Computed values

We ran r²SCAN+rVV10 on Co-doped m-ZrO2 (P21/c), 9.38 cat% Co, with 4.69% compensating O vacancies (stress-free, one quasi-random Zr29Co3O61 cell) and found that its effective number of nearest neighbors of Co is 5.7, its average bond length of Co is 2.118 Å, its effective number of nearest neighbors of Zr is 6.5, its average bond length of Zr is 2.130 Å, its effective number of nearest neighbors of O is 3.4 and its average bond length of O is 2.131 Å.

We ran r²SCAN+rVV10 on polar orthorhombic (Pca21) HfO2 with Co on 6.25% of the cation sites and compensating vacancies on 3.12% of the O sites (stress-free, one quasi-random Hf30Co2O62 cell) and found that its effective number of nearest neighbors of Co is 5.5, its average bond length of Co is 2.114 Å, its effective number of nearest neighbors of Hf is 6.6, its average bond length of Hf is 2.123 Å, its effective number of nearest neighbors of O is 3.4 and its average bond length of O is 2.122 Å.